DFT results

| Formula | Space group | Case | Method | Result |
|---|---|---|---|---|
| HfTa2O6 (001) | P42/mnm | - | DFT (r2SCAN) | E_surf 1.20 J/m^2 |
| zinc silicate phase II | - | temperature: 300 | DFT (r2SCAN) | κL along c at room temperature (r2SCAN-BTE) 11.08 W/(m·K) |
| Sr3PbHf4Ge4O20 | C2 | - | hybrid DFT (HSE06) | κ_lat (a axis, 300 K, HSE06 BTE) 1.49 W/(m·K); κ_lat along the b axis at room temperature from the phonon Boltzmann equation in HSE06 1.49 W/(m·K); lattice thermal cond. κ_latt ∥ c (T = 300 K, HSE06, Boltzmann eq.) 1.53 W/(m·K); phonon mean free path at 50% cumulative lattice thermal conductivity at room temperature (BTE, HSE06) 4.8 nm; isotopically pure mean κL at room temperature (HSE06, BTE) 1.55 W/(m·K); fraction of the scattering of heat-carrying phonons arising from four-phonon (4ph) processes in an HSE06 Boltzmann transport calculation at room temperature 14.3 % |
| Sc2TiN3 | C2/m | - | DFT (r2SCAN) | volume per atom 10.7 Å³/atom |